DFT results

Task: estimate the r²SCAN result for Si: the Si(001) surface with 1 B, 1 Cl and 4 H added, structure 7bedd4.
Answer: energy from the start -0.37 eV

Task: estimate the r²SCAN result for HfO2: polar orthorhombic HfO2 with 1 Al added, and 1 Hf and 2 O removed, in charge state +1, structure f793d2.
Answer: energy from the start -0.25 eV